Computed values

Bi2GeO5 (Cm, monoclinic) by r2SCAN meta-GGA → elastic stiffness constant C46 1.4 GPa
FeO7SbY2 (Imma, orthorhombic) by r²SCAN+U → energy above the hull (EAH) 0.0 meV per atom, volumetric mass density 5.79 g/cm^3, E_form (SOC) -2.800 eV/atom [measured: FeO7SbY2 (pyrochlore, Fd-3m): density = 5.811 g/cm³ (powder, calculated from X-ray cell)]
lead(IV) sulfide (PbS2) (Pa-3, cubic) by HSE06 with spin–orbit coupling → undoped Seebeck coefficient at 600 K 563 μV/K, undoped Seebeck coefficient at 900 K 427 μV/K
Rb3InS3 (C2/m) by r²SCAN+rVV10 → volume per atom 33.2 Å^3/atom